Computed values

LaYAuSi3 (Fmmm), Cu substituting for Au, 1 in 4 by vdW-DF-C09 => DOS within ~0.4 eV of E_F 0.353 states/eV per atom
ZrTiPt2Si2 (Pmc2_1) by LDA (VWN) => DOS within ~0.4 eV of E_F 0.394 states/eV per atom
La3Se4 (I-43d) by LDA => DOS within ~0.4 eV of E_F 0.577 states/eV per atom
Hf2Nb2Ti3C7 (R-3m) by WC => DOS within ~0.4 eV of E_F 0.225 states/eV per atom
MnHfAs2 (P-3m1), P substituting for As (next to 6 Hf), 25% P by mBEEF => DOS within ~0.4 eV of E_F 0.360 states/eV per atom, spin polarisation near the Fermi level -5.32 %, total spin moment per cell 7.565 Bohr magnetons, largest local magnetic moment (spin contribution) 3.736 Bohr magnetons
SrZn2In (R3m) by PBEsol => DOS within ~0.4 eV of E_F 0.481 states/eV per atom
Mg4Pd2GaAl (P-6m2), In substituting for Pd (next to 3 Al and 8 Mg), 1 in 8 by HSE06 (remark: doubtful) => DOS within ~0.4 eV of E_F 0.209 states/eV per atom
Sc2SbBi (P6_3/mmc), Y_Sc center, 1 in 16 by r2SCAN (remark: doubtful) => DOS within ~0.4 eV of E_F 0.203 states/eV per atom
Zr3Ni4Ge2Si2 (C2/m) by r2SCAN => DOS within ~0.4 eV of E_F 0.377 states/eV per atom
Ba2AgIn7 (C222) by r2SCAN => DOS within ~0.4 eV of E_F 0.358 states/eV per atom
Cu6InO8 (I4/mmm), S_O center, 1 in 16 by LDA => DOS within ~0.4 eV of E_F 0.452 states/eV per atom
SnPt3SSe7 (P3m1), neutral O_i center, 48-atom cell by r2SCAN => DOS within ~0.4 eV of E_F 0.114 states/eV per atom
Ca2CuO3 (Immm), Zn_Cu center, 1 in 5 by optB88-vdW => DOS within ~0.4 eV of E_F 0.131 states/eV per atom
Nb3WS8 (Cm) by rev-vdW-DF2 => DOS within ~0.4 eV of E_F 0.557 states/eV per atom
Ti5Al2C3 (R-3m), Pd substituting for Al, 1 in 8 by rev-vdW-DF2 => DOS within ~0.4 eV of E_F 0.441 states/eV per atom
Ti2TaCo3 (P4/mmm), Nb substituting for Ti, 1 in 8 by r2SCAN => DOS within ~0.4 eV of E_F 1.028 states/eV per atom